Computed values

| Compound | System | Theory | Result |
|---|---|---|---|
| solid Ti(C11H13N3)(NMe2)2 (C11H13N3 has SMILES CN(Cc1ccc[n-]1)Cc1ccc[n-]1) | molecular crystal, space group P212121, 4 formula units per primitive cell | rev-vdW-DF2 | average length of the Ti–N bonds 2.040 angstrom; closest approach of carbon and hydrogen atoms in different molecules 2.72 angstrom; shortest intermolecular d(H···H) 2.20 angstrom; shortest intermolecular d(C···C) 3.36 angstrom |
| solid Ti2(C6H18N4Si)2(NMe2)4 (C6H18N4Si has SMILES CN(C)[Si]([N-2])(N(C)C)N(C)C) | molecular solid, space group: P-1, formula units per primitive cell: 1 | rev-vdW-DF2 | average length of the Ti–N bonds 1.930 angstrom; mean bridged Ti-Ti distance 2.819 Å; shortest intermolecular d(H···H) 2.13 angstrom; closest approach of nitrogen and hydrogen atoms in different molecules 2.65 angstrom; closest approach of carbon and hydrogen atoms in different molecules 2.82 angstrom |